a-InGaZnO (In:Ga:Zn = 2:1:1), In atom (bonded to 5 O; to 6 O without the defect; 3.24 Å from the defect) at interstitial H (charge -1; as a hydroxyl; nearest metals Zn at 2.6 Å, In at 2.7 Å, In at 3.0 Å, In at 3.1 Å and In at 3.1 Å)
functional: r²SCAN
remark: such values missed their lab check, which had only other elements; a learned potential made the glass; metals trap two of the electrons, and in HSE06 such forms are almost never as stable as charge +1; includes a lasting rearrangement of the glass
quadrupole coupling C_Q of ¹¹⁵In: 311 MHz
field-gradient asymmetry η: 0.26

a-InGaZnO (In:Ga:Zn = 4:2:3), In atom (bonded to 4 O; to 5 O without the defect; 2.67 Å from the defect) at an O vacancy holding one H (charge -1; as H on metal; the missing O was bonded to 3 In and 1 Zn; nearest metals In at 2.0 Å, In at 2.0 Å, Zn at 2.3 Å, In at 2.7 Å and Zn at 3.2 Å)
functional: r²SCAN
remark: such values missed their lab check, which had only other elements; a learned potential made the glass; it may ionize in a larger cell; metals trap two of the electrons, and in HSE06 such forms are almost never as stable as charge +1; the sign means little, as η is near 1
quadrupole coupling C_Q of ¹¹⁵In: -106 MHz
field-gradient asymmetry η: 0.99

amorphous In-Ga oxide (In:Ga = 1:2), In atom (bonded to 5 O at 2.05 to 2.19 Å), defect-free, quenched sample 4
functional: r²SCAN
remark: such values missed their lab check, which had only other elements; a learned potential made the glass
quadrupole coupling C_Q of ¹¹⁵In: 168 MHz
field-gradient asymmetry η: 0.33

amorphous In-Ga-Zn oxide (In:Ga:Zn = 5:1:3), In atom (bonded to 5 O; 3.52 Å from the defect) at an O vacancy (charge 0; the missing O was bonded to 2 In and 2 Zn; nearest metals Zn at 1.5 Å, In at 1.9 Å, In at 2.0 Å, Zn at 2.9 Å and Zn at 3.5 Å)
functional: LAK on r2SCAN geometries
remark: such values missed their lab check, which had only other elements; a learned potential made the glass; the structure isn't a minimum in HSE06; the sign means little, as η is near 1
quadrupole coupling C_Q of ¹¹⁵In: -146 MHz

amorphous In-Ga-Zn oxide (In:Ga:Zn = 1:4:1), In atom (bonded to 5 O; 3.61 Å from the defect) at an O vacancy holding one H (charge +1; as H on metal; the missing O was bonded to 2 Ga; nearest metals Ga at 1.8 Å, Ga at 2.4 Å, Zn at 2.7 Å, Ga at 2.9 Å and Zn at 3.0 Å)
functional: LAK on r2SCAN geometries
remark: such values missed their lab check, which had only other elements; a learned potential made the glass
quadrupole coupling C_Q of ¹¹⁵In: 135 MHz

amorphous In-Ga mixed oxide with a molar In-to-Ga ratio of 3:1, In atom (bonded to 6 O at 2.03 to 2.51 Å), non-defective cell, melt-quench realization 7
functional: HSE06 on r2SCAN geometries
remark: such values missed their lab check, which had only other elements; a learned potential made the glass; the sign means little, as η is near 1
quadrupole coupling C_Q of ¹¹⁵In: -365 MHz

amorphous In-Ga-Zn oxide (In:Ga:Zn = 1:1:4), In atom (bonded to 6 O and 1 H; to 6 O without the defect; 1.97 Å from the defect) at interstitial H (charge -1; as H on metal; nearest metals Zn at 1.7 Å, In at 2.0 Å, Zn at 2.8 Å, In at 3.3 Å and Zn at 3.4 Å)
functional: LAK on r2SCAN geometries
remark: such values missed their lab check, which had only other elements; a learned potential made the glass; usually not the lowest form at this charge
quadrupole coupling C_Q of ¹¹⁵In: 158 MHz

a-InGaZnO (In:Ga:Zn = 2:1:3), In atom (bonded to 7 O; to 6 O without the defect; 3.71 Å from the defect) at an O vacancy holding one H (charge -1; as H on metal; the missing O was bonded to 1 Ga and 3 Zn; nearest metals Ga at 1.8 Å, Zn at 1.9 Å, Zn at 2.5 Å, Zn at 2.9 Å and Zn at 3.3 Å)
functional: r²SCAN
remark: such values missed their lab check, which had only other elements; a learned potential made the glass; it may ionize in a larger cell; metals trap two of the electrons, and in HSE06 such forms are almost never as stable as charge +1
quadrupole coupling C_Q of ¹¹⁵In: 166 MHz
field-gradient asymmetry η: 0.52